Simulation summary

Crystal; System; Theory; Remark; Result
CH2CH2OH on Me-amd-precovered Ir(111) (2.5 Me-amd/nm²); 1.61 nm² cell, Me-amd: N,N'-dimethylacetamidinate; rev-vdW-DF2; -; "Bader charge on the adsorbate (net) -0.19 e; adsorbate-induced work function change -0.08 eV; wavenumber of the stiffest harmonic adsorbate mode 3392 1/cm"
NH2(ads) on Mo(110) with an initial acetylacetonate coverage of 1.7 per nm²; 1.75 nm² cell, acac: acetylacetonate; rev-vdW-DF2; the search may have missed a lower arrangement of the layer; "Bader charge on the adsorbate (net) -0.49 e; adsorbate-induced work function change -0.10 eV; wavenumber of the stiffest harmonic adsorbate mode 3411 1/cm"
cyclo-CH2CHCHCHCHCH_ads at the Rh(100) surface; -; rev-vdW-DF2; -; "Bader charge on the adsorbate (net) -0.16 e; work function change upon adsorption at one adsorbate per 1.16 nm² -0.79 eV; wavenumber of the stiffest harmonic adsorbate mode 3084 1/cm"
SiH3SiH2 on F/Ru(0001) at an F precoverage of 11.8 atoms/nm²; slab cell with a surface area of 1.02 nm²; rev-vdW-DF2; an adsorbed state may be short-lived; "Bader charge on the adsorbate (net) 0.67 e; adsorbate-induced work function change -1.00 eV; wavenumber of the stiffest harmonic adsorbate mode 2216 1/cm"
atomic Cl coadsorbed with a pre-existing PF3 adlayer (1.8 nm⁻²) on Si-terminated CoSi2(111); slab cell with a surface area of 1.12 nm²; rev-vdW-DF2; -; "Bader charge on the adsorbate (net) -0.71 e; adsorbate-induced work function change 0.17 eV; wavenumber of the stiffest harmonic adsorbate mode 311 1/cm"
CF2CCHC(CF2)O adsorbed on Al/Cu-terminated θ-CuAl2(101); -; rev-vdW-DF2; -; "Bader charge on the adsorbate (net) -2.35 e; work function change upon adsorption at one adsorbate per 1.88 nm² 0.19 eV; wavenumber of the stiffest harmonic adsorbate mode 3095 1/cm"
PF adsorbed on the Al/Ru termination of RuAl(110); -; rev-vdW-DF2; -; "Bader charge on the adsorbate (net) -0.32 e; work function change upon adsorption at one adsorbate per 1.01 nm² 0.28 eV; wavenumber of the stiffest harmonic adsorbate mode 706 1/cm"
RhF6 adsorbed on the CH3CH(CH2)CH3-precovered (3.0 nm⁻²), Al/Rh-terminated RhAl(110) surface; slab cell with a surface area of 1.01 nm²; rev-vdW-DF2; it may split as it lands; "Bader charge on the adsorbate (net) -2.56 e; adsorbate-induced work function change 1.53 eV; wavenumber of the stiffest harmonic adsorbate mode 597 1/cm"
CoCp2 adsorbed on bare GaN(10-10); molecular adsorption, coverage 1.01 nm⁻²; r2SCAN+rVV10; partly dissociated, with a bond stretched by over 18%; "Bader charge on the adsorbate (net, positive for electron loss) -0.01 e; vacuum level shift upon adsorption -0.69 eV; size of the Hirshfeld-partitioned spin moment on the adsorbed species 1.02 μB"
Ni(acac)2 adsorbed on Al/Ni-terminated NiAl(110) precovered with 11.0 H per nm²; 1.64 nm² cell, acac: acetylacetonate; rev-vdW-DF2; -; "Bader charge on the adsorbate (net) -0.80 e; adsorbate-induced work function change -0.93 eV; wavenumber of the stiffest harmonic adsorbate mode 3105 1/cm"
BCl3 on unpassivated ZrN(100); molecular adsorption, coverage 0.73 nm⁻²; r2SCAN+rVV10; -; "Bader charge on the adsorbate (net, positive for electron loss) -0.12 e; work function shift upon adsorption 0.67 eV"
PH2–MoSi2(110) adsorption system (tetragonal substrate, molybdenum/silicon surface termination); -; rev-vdW-DF2; -; "Bader charge on the adsorbate (net) -0.53 e; work function change upon adsorption at one adsorbate per 1.25 nm² -0.16 eV; wavenumber of the stiffest harmonic adsorbate mode 2290 1/cm"
CH2CCH adsorbed on the Hf/N termination of HfN(100); -; rev-vdW-DF2; -; "Bader charge on the adsorbate (net) -0.70 e; work function change upon adsorption at one adsorbate per 1.03 nm² 0.15 eV; wavenumber of the stiffest harmonic adsorbate mode 3097 1/cm"